Calculated properties

At the GW (G₀W₀@PBE) level, vacancy-ordered double perovskite Cl6Rb2Ti shows a calculated minimum direct band gap of 4.929 eV.